Simulation summary

Calculations on an N atom (in C6H6N; bonded to H and C, and to 2 La of the surface) of the adsorbed product of the step OH* + aniline → NHPh* + H2O on hydroxylated hexagonal La2O3(0001), with 10.0 OH per nm² (coverage 0.83 per nm²) with r2SCAN on r2SCAN+rVV10 geometries (remark: one of several forms of this termination; the surface is metastable, as it has a lower form; the product may have lower forms) yield a net Bader charge of the nitrogen atom in the ground state of -1.40 e.
Calculations on an N atom (in C7H12HfNO; bonded to 2 C and Hf) of the adsorbed product of the step O-Hf(C5H5)(NMe2)2* + H2O → O-Hf(C5H5)(NMe2)(OH)* + HNMe2 (earlier: HfCp(NMe2)3 binds at O-H and loses NMe2 as HNMe2) on OH-terminated amorphous HfO<sub>2</sub> (6.7 OH nm⁻²) (coverage 0.84 per nm²) with r2SCAN on r2SCAN+rVV10 geometries (remark: one small patch, and a learned potential made the glass; the product may have lower forms) yield a net Bader charge of the nitrogen atom in the ground state of -1.26 e, an atoms-in-molecules (AIM) charge on N with the core vacancy present and its charge counted of -1.19 e and a core-hole-induced increase in the adsorbate's Bader electron count (overestimates CT) of 0.16.
With r²SCAN, we obtain for a Be<sub>Ga</sub>-F<sub>N</sub> pair in hexagonal gallium(III) nitride (charge -1) an average Bader charge of 2 N atoms 2.0 Å from the defect center of -1.74 e, a Bader effective charge of an individual N atom at a distance of 2.3 Å from the defect center of -1.74 e, a Bader effective charge of an individual Ga atom at a distance of 2.7 Å from the defect center of 1.65 e, a Bader effective charge of an individual N atom at a distance of 2.9 Å from the defect center of -1.60 e, a mean Bader charge on the 2 Ga atoms in the lower-valued of 2 groups at 2.9 Å from the defect centre of 1.15 e and a 2-atom average QTAIM charge for the higher-valued of 2 kinds of Ga site 2.9 Å from the defect centre of 1.61 e.
Calculations on Hf on Si's site next to Hf on Si's site in beta-Si3N4 [P63/m] (charge -2, atom: N with 1 Si at 1.63 Å and 2 Hf at 1.99 to 2.00 Å, 2.0 Å from the defect) with r²SCAN yield a net Bader charge on N in the ground state of -1.92 e and a Δq<sub>Bader</sub>(N) relative to the pristine bulk of 0.39 e.
With r²SCAN, we obtain for a Mg<sub>Sc</sub>-N<sub>O</sub> pair in cubic scandium(III) oxide [No. 206] (charge 0, on the Sc site with 6 O at 2.08 to 2.16 Å, atom: N with 1 O at 1.56 Å and 3 Sc at 2.04 to 2.24 Å, part of the defect) a net Bader charge on N in the ground state of -1.01 e.
Calculations on an N atom (in F2N; bonded to 2 F, and to Ge of the surface) of reacted NF3 (split into F2N (on Ge) and F (on Si)) on Si0.5Ge0.5(100), with OH on each dimer's Si and H on its Ge, on alternate sides of the row (coverage 0.82 per nm²) with r2SCAN on r2SCAN+rVV10 geometries (remark: one random arrangement of the alloy; other products may be lower) yield a net Bader charge of the nitrogen atom in the ground state of 0.18 e.
Calculations on an N atom (bonded to 2 C, and to Si of the surface) of intact adsorbed pyridine on bare 4H-SiC(11-20) (coverage 0.93 per nm²) with r2SCAN on r2SCAN+rVV10 geometries yield a net Bader charge of the nitrogen atom in the ground state of -1.43 e, an atoms-in-molecules (AIM) charge on N with the core vacancy present and its charge counted of -1.28 e and a core-hole-induced increase in the adsorbate's Bader electron count (overestimates CT) of 0.47.
Calculations on a C<sub>B</sub>-Vac<sub>N</sub> pair in hexagonal boron nitride (at the measured lattice, charge 0, atom: N with 1 C at 1.38 Å and 2 B at 1.46 to 1.47 Å, 1.4 Å from the defect) with r²SCAN (remark: the vacancy's electrons may be shared out unevenly) yield a net Bader charge on N in the ground state of -1.92 e and a Δq<sub>Bader</sub>(N) relative to the pristine bulk of 0.30 e.
Calculations on an N atom (bonded to 2 Si and 2 Ti of the surface) of reacted Co(CO)3(NO) (split into C3CoO3 (on Si and Ti), N (on Si and Ti) and O (on Si and Ti)) on clean (001) face of TiSi<sub>2</sub> in the C54 structure (coverage 0.64 per nm²) with r2SCAN on r2SCAN+rVV10 geometries (remark: the thin slab distorts; the surface is metastable, as it has a lower form; other products may be lower) yield a net Bader charge of the nitrogen atom in the ground state of -2.11 e, an atoms-in-molecules (AIM) charge on N with the core vacancy present and its charge counted of -1.70 e and a core-hole-induced increase in the adsorbate's Bader electron count (overestimates CT) of 0.61.
With r2SCAN on r2SCAN+rVV10 geometries, we obtain for an N atom (bonded to N and O) of intact adsorbed N2O on bare m-ZrO<sub>2</sub>(-111) surface (coverage 0.75 per nm²) a net Bader charge of the nitrogen atom in the ground state of -0.06 e.
With r2SCAN on r2SCAN+rVV10 geometries, we obtain for an N atom (in C6H14N; bonded to 2 C, and to Ga of the surface) of the adsorbed product of the step SiH3(NiPr2) → SiH3* + NiPr2* on bare GaAs(110) (coverage 0.74 per nm²) (remark: the product may have lower forms) a net Bader charge of the nitrogen atom in the ground state of -1.26 e, an atoms-in-molecules (AIM) charge on N with the core vacancy present and its charge counted of -1.19 e and a core-hole-induced increase in the adsorbate's Bader electron count (overestimates CT) of 0.35.
With r2SCAN on r2SCAN+rVV10 geometries, we obtain for an N atom (in C2H6N; bonded to 2 C, and to Al of the surface) of reacted ZrCp(NMe2)3 (split into C9H17N2Zr (on Al and N) and C2H6N (on Al)) on bare AlN (10-10) substrate (coverage 0.59 per nm²) (remark: other products may be lower) a net Bader charge of the nitrogen atom in the ground state of -1.47 e, an atoms-in-molecules (AIM) charge on N with the core vacancy present and its charge counted of -1.29 e and a core-hole-induced increase in the adsorbate's Bader electron count (overestimates CT) of 0.16.
Calculations on a surface N atom (bonded to 2 H and Si, and to Ta of the adsorbate; donating an H bond to N; 0.1 Å below the adsorbate-free surface's top heavy atom) beside intact adsorbed TaCl5 on Si(100)-2×1 surface saturated with H–Si–Si–NH<sub>2</sub> dimers, all oriented the same way within a row (coverage 0.85 per nm²) with r2SCAN on r2SCAN+rVV10 geometries yield a net Bader charge of the nitrogen atom in the ground state of -1.62 e and an atoms-in-molecules (AIM) charge on N with the core vacancy present and its charge counted of -1.48 e.
Calculations on an N atom (in C4H13N2OSn; bonded to 2 C and Sn) of the adsorbed product of the step O-Sn(NMe2)3* + H2O → O-Sn(NMe2)2(OH)* + HNMe2 (earlier: Sn(NMe2)4 binds at O-H and loses NMe2 as HNMe2) on (010)-oriented β-Ga<sub>2</sub>O<sub>3</sub> with a hydroxylated surface (terminal OH: 5.8 × 10¹⁴ cm⁻², bridging OH: 5.8 × 10¹⁴ cm⁻²) (coverage 0.73 per nm²) with r2SCAN on r2SCAN+rVV10 geometries (remark: the product may have lower forms) yield a net Bader charge of the nitrogen atom in the ground state of -1.27 e, an atoms-in-molecules (AIM) charge on N with the core vacancy present and its charge counted of -1.18 e and a core-hole-induced increase in the adsorbate's Bader electron count (overestimates CT) of 0.22.
Calculations on an N atom (in C5H9N2, which has no bond to the surface; bonded to 3 C; one of 2 alike) of reacted 1,3-dimethylimidazol-2-ylidene (turned into C5H9N2 (with H from the slab, with no bond to the surface)) on hydroxylated anatase TiO<sub>2</sub>(001) surface (4.7 terminal OH/nm²) (coverage 0.78 per nm²) with r2SCAN on r2SCAN+rVV10 geometries (remark: the real surface's full reconstruction is left out; other products may be lower) yield a net Bader charge of the nitrogen atom in the ground state of -1.31 e, an atoms-in-molecules (AIM) charge on N with the core vacancy present and its charge counted of -1.19 e, a core-hole-induced increase in the adsorbate's Bader electron count (overestimates CT) of 0.09 and a range (max − min) of N 1s shifts over like atoms in the initial-state approximation of 0.06 eV.
Calculations on an N atom (in C2H6N; bonded to 2 C, and to Al of the surface) of reacted Sn(NMe2)4 (split into C6H18N3Sn (on Al) and C2H6N (on Al)) on bare Al(111) (coverage 0.91 per nm²) with r2SCAN on r2SCAN+rVV10 geometries (remark: other products may be lower) yield a net Bader charge of the nitrogen atom in the ground state of -1.48 e, an atoms-in-molecules (AIM) charge on N with the core vacancy present and its charge counted of -1.31 e and a core-hole-induced increase in the adsorbate's Bader electron count (overestimates CT) of 0.49.